Na2H2ClF3 (Pm), +1.5% biaxial strain in the (001) plane | DFT-r2SCAN | elastic strain energy 0.823 meV/atom | mean biaxial stress (tension positive) 0.610 GPa
BaGe2Sn3 (P6/mmm, no. 191) | DFT-HSE06 (remark: doubtful: the k-mesh, or the interpolation on it, may be too coarse) | electronic density of states near the Fermi level (within about 0.2 eV) 0.509 states/eV per atom
Ga3AsSb2 (P3m1, no. 156) | optPBE-vdW | electronic density of states near the Fermi level (within about 0.2 eV) 0.049 states/eV per atom
silver nitrate (AgNO3) (R-3c, no. 167), shear strain of +4.5% between the [0001] and [11-20] directions | DFT-PBEsol (remark: without LO-TO splitting) | highest-frequency Γ mode without LO–TO splitting 1302 cm-1
ordered Cd0.5Zn0.5Se (P-4m2, no. 115), (001)-plane biaxial strain: -2% | SevenNet-l3i5 (machine-learned potential) | elastic strain energy 3.322 meV/atom | mean biaxial stress (tension positive) -1.009 GPa
Sc2GeSe4 (Fd-3m, no. 227) | DFT (LDA) | mean atomic volume 24 Å³ per atom
lithium hydride (LiH) (R3m, no. 160), (0001)-plane biaxial strain: -3% | DFT (LDA) | elastic strain energy 7.088 meV/atom | mean biaxial stress (tension positive) -4.104 GPa
barium bismuth niobium oxide Ba2BiNbO6 (C2/m, no. 12) | DFT-r2SCAN | mean atomic volume 16 Å³ per atom